DFT results

DFT-r2SCAN run on Mg3CaSiN4 [I41/a] finished: mean sound velocity (Debye average) = 5.58 km/s, longitudinal sound velocity along the fastest direction = 9.18 km/s, minimum sound velocity over all directions = 4.81 km/s, acoustic impedance Z (polycrystal) = 26.4 MRayl, Cahill minimum thermal conductivity κ_min at 300 K = 1.44 W/m-K
DFT-r2SCAN run on ZnIn2SnO6 [Ibca] finished: mean sound velocity (Debye average) = 3.46 km/s, longitudinal sound velocity along the fastest direction = 6.24 km/s, minimum sound velocity over all directions = 2.75 km/s, acoustic impedance Z (polycrystal) = 41.6 MRayl, Cahill minimum thermal conductivity κ_min at 300 K = 1.09 W/m-K
DFT-r2SCAN run on Zn2InPN4 [Pmn21] finished: mean sound velocity (Debye average) = 4.28 km/s, longitudinal sound velocity along the fastest direction = 7.69 km/s, minimum sound velocity over all directions = 3.42 km/s, acoustic impedance Z (polycrystal) = 42.3 MRayl, Cahill minimum thermal conductivity κ_min at 300 K = 1.29 W/m-K
DFT-r2SCAN run on Al3ScN4 [Cm] finished: mean sound velocity (Debye average) = 5.79 km/s, longitudinal sound velocity along the fastest direction = 10.11 km/s, minimum sound velocity over all directions = 4.62 km/s, acoustic impedance Z (polycrystal) = 32.0 MRayl, Cahill minimum thermal conductivity κ_min at 300 K = 1.50 W/m-K
r2SCAN+U run on V2CoMgBa2F14 [C2/c] finished: mean sound velocity (Debye average) = 2.60 km/s, longitudinal sound velocity along the fastest direction = 5.43 km/s, minimum sound velocity over all directions = 1.86 km/s, acoustic impedance Z (polycrystal) = 21.6 MRayl, Cahill minimum thermal conductivity κ_min at 300 K = 0.85 W/m-K
r2SCAN+U run on Mn3O4 [I41/amd] finished: mean sound velocity (Debye average) = 3.56 km/s, longitudinal sound velocity along the fastest direction = 7.51 km/s, minimum sound velocity over all directions = 2.27 km/s, acoustic impedance Z (polycrystal) = 31.6 MRayl, Cahill minimum thermal conductivity κ_min at 300 K = 1.18 W/m-K
r2SCAN+U run on V2TiO4 [Fd-3m] finished: mean sound velocity (Debye average) = 4.31 km/s, longitudinal sound velocity along the fastest direction = 7.76 km/s, minimum sound velocity over all directions = 3.77 km/s, acoustic impedance Z (polycrystal) = 35.3 MRayl, Cahill minimum thermal conductivity κ_min at 300 K = 1.33 W/m-K
DFT-r2SCAN run on CrScTeO6 [P321] finished: mean sound velocity (Debye average) = 4.59 km/s, longitudinal sound velocity along the fastest direction = 7.90 km/s, minimum sound velocity over all directions = 3.62 km/s, acoustic impedance Z (polycrystal) = 40.2 MRayl, Cahill minimum thermal conductivity κ_min at 300 K = 1.36 W/m-K
DFT-r2SCAN run on Al4B6O15 [R3] finished: mean sound velocity (Debye average) = 5.77 km/s, longitudinal sound velocity along the fastest direction = 12.02 km/s, minimum sound velocity over all directions = 4.34 km/s, acoustic impedance Z (polycrystal) = 24.8 MRayl, Cahill minimum thermal conductivity κ_min at 300 K = 1.63 W/m-K
DFT-r2SCAN run on MoSc6O12 [R-3] finished: mean sound velocity (Debye average) = 4.76 km/s, longitudinal sound velocity along the fastest direction = 8.75 km/s, minimum sound velocity over all directions = 3.46 km/s, acoustic impedance Z (polycrystal) = 35.1 MRayl, Cahill minimum thermal conductivity κ_min at 300 K = 1.39 W/m-K
r2SCAN+rVV10 run on ZnMg3Te4 [P-43m] finished: mean sound velocity (Debye average) = 2.10 km/s, longitudinal sound velocity along the fastest direction = 4.06 km/s, minimum sound velocity over all directions = 1.49 km/s, acoustic impedance Z (polycrystal) = 16.1 MRayl, Cahill minimum thermal conductivity κ_min at 300 K = 0.41 W/m-K
DFT-r2SCAN run on Ga4GeSb2Te [I-4] finished: mean sound velocity (Debye average) = 2.76 km/s, longitudinal sound velocity along the fastest direction = 4.50 km/s, minimum sound velocity over all directions = 2.12 km/s, acoustic impedance Z (polycrystal) = 23.1 MRayl, Cahill minimum thermal conductivity κ_min at 300 K = 0.54 W/m-K
r2SCAN+U run on Au2Gd4O9 [Pbcn] finished: mean sound velocity (Debye average) = 2.80 km/s, longitudinal sound velocity along the fastest direction = 5.11 km/s, minimum sound velocity over all directions = 2.32 km/s, acoustic impedance Z (polycrystal) = 44.6 MRayl, Cahill minimum thermal conductivity κ_min at 300 K = 0.86 W/m-K
DFT-r2SCAN run on BiAc [Fm-3m] (remark: metallic, and in good metals electrons carry most of the heat) finished: mean sound velocity (Debye average) = 1.98 km/s, longitudinal sound velocity along the fastest direction = 3.62 km/s, minimum sound velocity over all directions = 1.50 km/s, acoustic impedance Z (polycrystal) = 27.6 MRayl, Cahill minimum thermal conductivity κ_min at 300 K = 0.31 W/m-K
DFT-r2SCAN run on ScBiCa2O6 [P21/c] finished: mean sound velocity (Debye average) = 4.23 km/s, longitudinal sound velocity along the fastest direction = 7.05 km/s, minimum sound velocity over all directions = 3.55 km/s, acoustic impedance Z (polycrystal) = 37.5 MRayl, Cahill minimum thermal conductivity κ_min at 300 K = 1.20 W/m-K
DFT-r2SCAN run on Mo2GaLiO8 [P-1] finished: mean sound velocity (Debye average) = 2.97 km/s, longitudinal sound velocity along the fastest direction = 6.25 km/s, minimum sound velocity over all directions = 1.86 km/s, acoustic impedance Z (polycrystal) = 20.8 MRayl, Cahill minimum thermal conductivity κ_min at 300 K = 0.94 W/m-K
DFT-r2SCAN run on AlGaN2 [P3m1] finished: mean sound velocity (Debye average) = 5.63 km/s, longitudinal sound velocity along the fastest direction = 9.22 km/s, minimum sound velocity over all directions = 4.73 km/s, acoustic impedance Z (polycrystal) = 41.8 MRayl, Cahill minimum thermal conductivity κ_min at 300 K = 1.52 W/m-K
DFT-r2SCAN run on brownmillerite-type C2A finished: mean sound velocity (Debye average) = 5.47 km/s, longitudinal sound velocity along the fastest direction = 9.37 km/s, minimum sound velocity over all directions = 4.03 km/s, acoustic impedance Z (polycrystal) = 30.7 MRayl, Cahill minimum thermal conductivity κ_min at 300 K = 1.48 W/m-K
DFT-r2SCAN run on Ag2MgGeO4 [I-4] finished: mean sound velocity (Debye average) = 1.61 km/s, longitudinal sound velocity along the fastest direction = 5.15 km/s, minimum sound velocity over all directions = 1.01 km/s, acoustic impedance Z (polycrystal) = 26.1 MRayl, Cahill minimum thermal conductivity κ_min at 300 K = 0.67 W/m-K
DFT-r2SCAN run on alpha-silver gallate [R-3m] finished: mean sound velocity (Debye average) = 2.68 km/s, longitudinal sound velocity along the fastest direction = 7.86 km/s, minimum sound velocity over all directions = 1.38 km/s, acoustic impedance Z (polycrystal) = 40.5 MRayl, Cahill minimum thermal conductivity κ_min at 300 K = 1.00 W/m-K
DFT-r2SCAN run on barium metatantalate [Pbam] finished: mean sound velocity (Debye average) = 3.20 km/s, longitudinal sound velocity along the fastest direction = 7.45 km/s, minimum sound velocity over all directions = 2.00 km/s, acoustic impedance Z (polycrystal) = 42.8 MRayl, Cahill minimum thermal conductivity κ_min at 300 K = 0.97 W/m-K
DFT-r2SCAN run on Na4GeO4 [P-1] finished: mean sound velocity (Debye average) = 3.53 km/s, longitudinal sound velocity along the fastest direction = 6.17 km/s, minimum sound velocity over all directions = 2.62 km/s, acoustic impedance Z (polycrystal) = 18.0 MRayl, Cahill minimum thermal conductivity κ_min at 300 K = 1.03 W/m-K
r2SCAN+rVV10 run on chalcopyrite silver selenogallate [I-42d] finished: mean sound velocity (Debye average) = 1.81 km/s, longitudinal sound velocity along the fastest direction = 4.03 km/s, minimum sound velocity over all directions = 1.34 km/s, acoustic impedance Z (polycrystal) = 21.3 MRayl, Cahill minimum thermal conductivity κ_min at 300 K = 0.44 W/m-K
DFT-r2SCAN run on BeAg2SiS4 [I-4] finished: mean sound velocity (Debye average) = 2.66 km/s, longitudinal sound velocity along the fastest direction = 5.43 km/s, minimum sound velocity over all directions = 1.98 km/s, acoustic impedance Z (polycrystal) = 20.9 MRayl, Cahill minimum thermal conductivity κ_min at 300 K = 0.70 W/m-K
DFT-r2SCAN run on indium orthovanadate-III finished: mean sound velocity (Debye average) = 3.43 km/s, longitudinal sound velocity along the fastest direction = 6.78 km/s, minimum sound velocity over all directions = 2.79 km/s, acoustic impedance Z (polycrystal) = 26.3 MRayl, Cahill minimum thermal conductivity κ_min at 300 K = 1.01 W/m-K